Computed values

r2SCAN-D4//ωB97X-D3(BJ) predicts that the gas-phase dissociative ionization e⁻ + ZrCp2Me2 → ZrCpMe2 + Cp⁺ + 2 e⁻ (remark: not checked against measurements) has a thermochemical threshold energy at 0 K of 12.31 eV.
r2SCAN (VASP) gives Si_P at the (111) CTB in BP (space group No. 216) (rotational twin, charge state -1) (remark: not checked against measurements; uncertain by about 0.005 eV from the potential step across the fault) a segregation energy (on the site nearest the fault plane, negative if bound, from the side of the polar fault on which the guest's energy is lower) of -0.051 eV.
HSE06 on r2SCAN geometries gives an O atom (bonded to 2 Ga and 1 Zn; 3.29 Å from the defect) at interstitial H (charge -1; as a hydroxyl; nearest metals Ga at 2.4 Å, Ga at 2.5 Å, Zn at 2.5 Å, Ga at 2.8 Å and In at 2.8 Å) in amorphous phase of InGaZnO₄ (3 K/ps quench) (remark: such values missed their lab check; a learned potential made the glass; the structure isn't a minimum in HSE06; metals trap two of the electrons, and in HSE06 such forms are almost never as stable as charge +1; includes a lasting rearrangement of the glass) a quadrupole coupling C_Q of ¹⁷O of 6.12 MHz.
r2SCAN+rVV10 gives the reaction SiMe3(NMe2) → SiMe3* + NMe2* (dissociative adsorption) on bare β-Si₃N₄(0001) surface (1.50 nm² supercell) a length of the new Si-N bond in the product (shorter of two) of 1.70 Å and a length of the new Si-N bond in the product (longer of two) of 1.79 Å.
HSE06 ΔSCF on r2SCAN+rVV10 geometries gives a Cl atom (in Cl5Ta; bonded to Ta, and to Si of the surface) of reacted TaCl5 (inserted into a surface Si-O bond) on SiO₂ (amorphous, dried, strained and exposed Si, free OH: 1.4/nm²) (at a coverage of 0.69/nm²) (remark: not checked against measurements; one small patch, and a learned potential made the glass; the surface is metastable, as it has a lower form; other products may be lower) a core-level Cl 2p3/2 binding-energy shift (relative to Cl bonded to Ta in gaseous TaCl5, the mean over its unlike such atoms) of 0.18 eV.
DFT-HSE06 predicts that (N_Se–V_Se) pair, both in one Se plane, in free-standing trigonal-prismatic (2H) monolayer WSe₂ (remark: such sites, shapes and spins missed their lab check) has a net spin moment (charge -1) of 0.0 μB, a distance from the N atom to its nearest neighbour, W (charge -1) of 1.97 Å and a Bader charge of the N atom (charge -1) of -1.34 e.
rev-vdW-DF2 predicts that the reaction CH3CH* → CH3C* + H* on Si-terminated CoSi2(111) (remark: this method missed its lab check) has an activation barrier from the adsorbed reactant of 1.38 eV.
rev-vdW-DF2 predicts that SiCl₂I₂* on Si-terminated C54-TiSi₂(111) has a zero-point energy change on adsorption of 0.01 eV, a net Bader charge on the adsorbate of -0.05 e, a work function change on adsorption (one adsorbate per 1.36 nm²) of -0.23 eV and a highest harmonic wavenumber of the adsorbate of 561 cm-1.
DFT-r2SCAN gives substitutional Co on the Al sublattice at an anti-phase boundary on (110) in AlRu (space group No. 221) (1/2[11̄1] translation, with the structure then moved off ideal parallel to the fault plane) (remark: not checked against measurements; this method probably overstates the magnetism) a segregation energy (on the site nearest the fault plane, negative if bound) of -0.109 eV.
PBEsol on HSE06 geometries predicts that a substitutional Mg impurity at the Si site (MgSi) in 4H-SiC (4H polytype, charge 0, spin 1, on the quasi-cubic site of Si, about Cs symmetry, nucleus: Si with 4 C at 1.86 to 1.90 Å, 1.86 Å from the atom with the most spin) has a net spin on the atom (in its Voronoi cell) of 0.008 electrons.
rev-vdW-DF2 predicts that an ordered monolayer of the thiol C18H38S (R-SH → RS* + ½ H2, R = octadecyl) on bare Ir(111) (5.24 molecules per nm², 1 per cell) (remark: this kind of calculation missed its lab check; such changes were mostly too negative) has a change in work function on coating of -2.33 eV.
DFT-r2SCAN predicts that rock-salt HgTe (space group Fm-3m) (r2SCAN structure) (remark: without dispersion, so weakly bound layers or chains may lie too far apart; the lattice has imaginary phonons at 295 K in one or more functionals) has a product ρλ of resistivity and mean free path (constant mean free path) of 11.7 ×10⁻¹⁶ Ω m².
HSE06-D3(BJ)//r2SCAN+rVV10 gives the etch step Cl2(g) → Cl (on a further Si) + Cl (on a further Si), with the surface's Si-Si parted (the first reaction of Cl2 near the C-Si back bond of (*Si)2CCl2; once the site has reacted with 1 Cl2; C in place of the reacting Si atom) on (2×1) Si(100) with one chlorine atom chemisorbed on each atom of the surface dimers (cell area 1.18 nm²) (remark: r2SCAN+rVV10 missed its lab check on barriers; another bond may react more easily; includes the strain of a crowded layer) an activation barrier (from the adsorbed state) of 0.83 eV, a transition-state energy (relative to the separated reactants) of 0.58 eV, a reverse barrier of 2.22 eV and an overall barrier (largest rise from any state to a later one) of 0.83 eV.
r2SCAN+rVV10 gives a single Rh adatom on Mo(110), with half a layer of O in threefold hollows (2×1) (remark: this method missed its lab check on barriers; the adatom is metastable, as it's lower once it enters or rearranges the surface; a lower route may have been missed) a hopping diffusion barrier in the second easiest direction of 1.681 eV.
r2SCAN+rVV10 gives a bilayer of MoSSe (S-Mo-Se from the bottom) with its upper layer shifted 7/12 of the cell's long diagonal from AbA AcA stacking (sites lettered from the bottom, anions in capitals, AbA BaB is at 1/3) (remark: not checked against measurements) an energy relative to AbA BaB stacking of 21.35 meV per unit cell, an interlayer spacing between the facing atomic planes of 3.298 Å and an electrostatic potential step (vacuum above minus below) of 1385.3 mV.
B2GP-PLYP-D3(BJ)//ωB97X-D3(BJ) predicts that the gas-phase dissociation nBu → C2H5 + C2H4 (parent molecule: butyl radical) (remark: not checked against measurements) has a bond dissociation energy at 0 K of 0.91 eV.
rev-vdW-DF2 gives the H_Si defect 3.0 Å beneath the Co/Si-terminated (100) surface of CoSi (H sits at the side of the vacancy, whose formation is included) (remark: this method missed its lab check on pure metals) a segregation energy (from the like site 4.4 Å deep, negative if this site is favored) of 0.02 eV.
CCSD(T)//ωB97X-D3(BJ) predicts that the GaCl₂ + GeH₃ dissociation channel of the isolated Ga(GeH₃)Cl₂ molecule (remark: not checked against measurements) has a bond dissociation energy at 0 K of 2.88 eV.
optB88-vdW//rev-vdW-DF2 predicts that PF₃-covered Si-terminated tetragonal MoSi₂(112) (supercell area of 1.24 nm²) (remark: not checked against measurements; the surface itself rearranges) has a mean adsorption energy per adsorbate (negative if bound) (4.8 per nm²) of -0.41 eV.
rev-vdW-DF2//r2SCAN+rVV10 gives the reaction SiMe3(NHSiMe3) → SiMe3* + NHSiMe3* (SiMe3(NHSiMe3) = hexamethyldisilazane) on clean (0001) surface of ruthenium (surface cell area 1.01 nm²) (remark: not checked against measurements) a reaction energy (from the separated reactants to the adsorbed products) of -1.60 eV.
r2SCAN+rVV10 predicts that a free-standing ZrO₂ slab (parent phase: tetragonal P42/nmc, orientation: (100), cation layers: 12) (orientation given in the axes of a 3.6 × 3.6 × 5.2 Å cell, both faces clean) (remark: not checked against measurements) has a spacing between cation layers 1 and 2 (counted from the surface, mean of both faces) of 1.196 Å, a spacing between cation layers 2 and 3 (counted from the surface, mean of both faces) of 2.404 Å, a spacing between cation layers 3 and 4 (counted from the surface, mean of both faces) of 1.445 Å, a spacing between cation layers 4 and 5 (counted from the surface, mean of both faces) of 2.107 Å, a spacing between cation layers 5 and 6 (counted from the surface, mean of both faces) of 1.584 Å and a spacing between cation layers 6 and 7 (counted from the surface, mean of both faces) of 2.012 Å.
r2SCAN+rVV10 predicts that a C atom (bonded to 2 H and 2 C; one of 2 alike) of intact adsorbed Ru(EtCp)2 on bare Rh(111) (coverage 1.01 per nm²) (remark: partly dissociated, with a bond stretched by over 18%) has a shortest bond length C-H of 1.09 Å, a longest bond length C-H of 1.10 Å, a shortest bond length C-C of 1.51 Å, a longest bond length C-C of 1.52 Å and a height above the adsorbate-free surface's top heavy atom of 3.9 Å.
DFT-r2SCAN predicts that a Ga atom (bonded to 4 O; 3.53 Å from the defect) at an O vacancy holding one H (charge -1; as H on metal; the missing O was bonded to 3 Ga; nearest metals Ga at 1.8 Å, Ga at 2.2 Å, Ga at 2.4 Å, Ga at 2.8 Å and Zn at 3.2 Å) in amorphous mixed oxide of indium, gallium and zinc in the atomic proportions 1:4:1 (remark: such values missed their lab check; a learned potential made the glass; it may ionize in a larger cell; metals trap two of the electrons, and in HSE06 such forms are almost never as stable as charge +1) has a quadrupole coupling C_Q of ⁷¹Ga of 20.6 MHz and a field-gradient asymmetry η of 0.70.
r2SCAN ΔSCF on r2SCAN+rVV10 geometries gives a surface Ti atom (bonded to 5 N, and to I of the adsorbate; level with the adsorbate-free surface's top heavy atom; one of 2 alike) beside intact adsorbed SiH2I2 on clean TiN(100) (at a coverage of 0.86/nm²) (remark: its lab check passed, but had no case like this; partly dissociated, with a bond stretched by over 18%; its calibration, in a metal, may not carry over) a core-level Ti 2p3/2 binding energy (from the Fermi level, calibrated to one measured line) of 454.99 eV.